Computed values

When TiS2 (P-3m1) is measured, the formation enthalpy is -407.1 kJ/mol, or -1.406 eV/atom (hexagonal, 298 K). When 1T-TiS2 (P-3m1) is calculated with PET-OMATPES (a learned potential that was trained on r2SCAN), at its own relaxed structure and not DFT's, the formation energy per atom is -1.49 eV/atom.
We ran r2SCAN+D4 on Cu3PS4 (Pmn21) and found that its formation energy per atom is -0.38 eV/atom.